DFT results

We ran r2SCAN+rVV10 on the reaction Ge-Ge + NH3 → Ge-NH2 + H-Ge of one molecule with one Ge-Ge bond in glassy GeSe (at one 2.5 Å bond picked for a low transition state, with the attacked Ge bonded to 4 Ge, and the leaving Ge to 3 Se and 1 Ge at angles of 92°, 93° and 148° to the bond, in the product) (remark: a learned potential made the glass; other bonds change too) and found that its Bader charge on Ge at the site of attack is 0.47 e, its Bader charge of the leaving germanium is 1.26 e, its Bader charge of the molecule-derived N is -1.39 e and its Bader charge on the transferred H atom is -0.34 e.